Simulation summary

Cs7Au5O2 [Immm]; r²SCAN; rms displacement of O along the a axis at 298 K: 0.151 Å; rms displacement of O along the b axis at 298 K: 0.119 Å; square root of the c-axis mean-square displacement (MSD) of O at 298 K: 0.170 Å
rhombohedral ScZr₃F₁₅ [R3̄c, no. 167]; r²SCAN; square root of the c-axis mean-square displacement (MSD) of Sc at 298 K: 0.076 Å; rms vibrational amplitude of scandium in a direction perpendicular to c at 298 K: 0.066 Å; square root of the c-axis mean-square displacement (MSD) of Zr at 298 K: 0.056 Å; rms vibrational amplitude of zirconium in a direction perpendicular to c at 298 K: 0.063 Å; square root of the c-axis mean-square displacement (MSD) of F at 298 K: 0.103 Å; rms vibrational amplitude of fluorine in a direction perpendicular to c at 298 K: 0.108 Å
KAg2FeV2O8 [P-3]; r2SCAN+U; square root of the c-axis mean-square displacement (MSD) of V at 298 K: 0.086 Å; rms vibrational amplitude of vanadium in a direction perpendicular to c at 298 K: 0.078 Å; square root of the c-axis mean-square displacement (MSD) of O at 298 K: 0.129 Å; rms vibrational amplitude of oxygen in a direction perpendicular to c at 298 K: 0.120 Å
monoclinic La₃YSc₄O₁₂ [Pm, no. 6]; r²SCAN; rms displacement of La along the a axis at 298 K: 0.072 Å; rms displacement of La along the b axis at 298 K: 0.072 Å; square root of the c-axis mean-square displacement (MSD) of La at 298 K: 0.071 Å; rms displacement of Y along the a axis at 298 K: 0.074 Å; rms displacement of Y along the b axis at 298 K: 0.086 Å; square root of the c-axis mean-square displacement (MSD) of Y at 298 K: 0.067 Å
hexagonal Nd₄MnOSe₆ [P6₃mc, no. 186]; r²SCAN; square root of the c-axis mean-square displacement (MSD) of Se at 298 K: 0.103 Å; rms vibrational amplitude of selenium in a direction perpendicular to c at 298 K: 0.109 Å
monoclinic InGeF₇ [P2₁, no. 4]; r²SCAN; rms displacement of F along the a axis at 298 K: 0.114 Å; rms displacement of F along the b axis at 298 K: 0.110 Å; square root of the c-axis mean-square displacement (MSD) of F at 298 K: 0.106 Å
6H hexagonal perovskite Ba₃Cr₂MoO₉; r2SCAN+U; square root of the c-axis mean-square displacement (MSD) of O at 298 K: 0.077 Å; rms vibrational amplitude of oxygen in a direction perpendicular to c at 298 K: 0.077 Å
TiSn7O16 [Immm]; r²SCAN; rms displacement of Ti along the a axis at 298 K: 0.065 Å; rms displacement of Ti along the b axis at 298 K: 0.071 Å; square root of the c-axis mean-square displacement (MSD) of Ti at 298 K: 0.056 Å; rms displacement of Sn along the a axis at 298 K: 0.057 Å; rms displacement of Sn along the b axis at 298 K: 0.058 Å; square root of the c-axis mean-square displacement (MSD) of Sn at 298 K: 0.048 Å
Y3MoO6 [R-3]; r2SCAN+U; square root of the c-axis mean-square displacement (MSD) of Y at 298 K: 0.067 Å; rms vibrational amplitude of yttrium in a direction perpendicular to c at 298 K: 0.063 Å; square root of the c-axis mean-square displacement (MSD) of Mo at 298 K: 0.062 Å; rms vibrational amplitude of molybdenum in a direction perpendicular to c at 298 K: 0.058 Å; square root of the c-axis mean-square displacement (MSD) of O at 298 K: 0.082 Å; rms vibrational amplitude of oxygen in a direction perpendicular to c at 298 K: 0.075 Å
trigonal YCoTeO₆ [P3̄1c, no. 163]; r2SCAN+U; square root of the c-axis mean-square displacement (MSD) of Y at 298 K: 0.059 Å; rms vibrational amplitude of yttrium in a direction perpendicular to c at 298 K: 0.070 Å; square root of the c-axis mean-square displacement (MSD) of Co at 298 K: 0.061 Å; rms vibrational amplitude of cobalt in a direction perpendicular to c at 298 K: 0.051 Å; square root of the c-axis mean-square displacement (MSD) of Te at 298 K: 0.059 Å; rms vibrational amplitude of tellurium in a direction perpendicular to c at 298 K: 0.050 Å
orthorhombic Sr₂AgF₈ [Immm, no. 71]; r²SCAN; rms displacement of Ag along the a axis at 298 K: 0.102 Å; rms displacement of Ag along the b axis at 298 K: 0.077 Å; square root of the c-axis mean-square displacement (MSD) of Ag at 298 K: 0.082 Å; rms displacement of Sr along the a axis at 298 K: 0.096 Å; rms displacement of Sr along the b axis at 298 K: 0.093 Å; square root of the c-axis mean-square displacement (MSD) of Sr at 298 K: 0.096 Å
monoclinic La₂NSeF [C2/m, no. 12]; r²SCAN; rms displacement of La along the a axis at 298 K: 0.092 Å; rms displacement of La along the b axis at 298 K: 0.079 Å; square root of the c-axis mean-square displacement (MSD) of La at 298 K: 0.084 Å; rms displacement of N along the a axis at 298 K: 0.089 Å; rms displacement of N along the b axis at 298 K: 0.089 Å; square root of the c-axis mean-square displacement (MSD) of N at 298 K: 0.087 Å
orthorhombic CsFe₂S₃ [Cmcm, no. 63]; r2SCAN+rVV10; rms displacement of S along the a axis at 298 K: 0.127 Å; rms displacement of S along the b axis at 298 K: 0.146 Å; square root of the c-axis mean-square displacement (MSD) of S at 298 K: 0.107 Å
rhombohedral Ga₃O₃(AsO₄) [R3m, no. 160]; r²SCAN; square root of the c-axis mean-square displacement (MSD) of Ga at 298 K: 0.066 Å; rms vibrational amplitude of gallium in a direction perpendicular to c at 298 K: 0.070 Å; square root of the c-axis mean-square displacement (MSD) of As at 298 K: 0.055 Å; rms vibrational amplitude of arsenic in a direction perpendicular to c at 298 K: 0.075 Å; square root of the c-axis mean-square displacement (MSD) of O at 298 K: 0.090 Å; rms vibrational amplitude of oxygen in a direction perpendicular to c at 298 K: 0.102 Å
tetragonal GeO₂ [I4̄2d, no. 122]; r²SCAN; square root of the c-axis mean-square displacement (MSD) of Ge at 298 K: 0.099 Å; rms vibrational amplitude of germanium in a direction perpendicular to c at 298 K: 0.095 Å; square root of the c-axis mean-square displacement (MSD) of O at 298 K: 0.136 Å; rms vibrational amplitude of oxygen in a direction perpendicular to c at 298 K: 0.116 Å
monoclinic CaB₆O₁₀ [P2₁/c, no. 14]; r²SCAN; rms displacement of Ca along the a axis at 298 K: 0.101 Å; rms displacement of Ca along the b axis at 298 K: 0.109 Å; square root of the c-axis mean-square displacement (MSD) of Ca at 298 K: 0.107 Å; rms displacement of B along the a axis at 298 K: 0.088 Å; rms displacement of B along the b axis at 298 K: 0.085 Å; square root of the c-axis mean-square displacement (MSD) of B at 298 K: 0.082 Å